CH/GaGeTe van der Waals heterostructure | HSE06 with r2SCAN's spin-orbit shift | calculated energy gap of the bottom layer 1.58 eV | calculated energy gap of the top layer 4.32 eV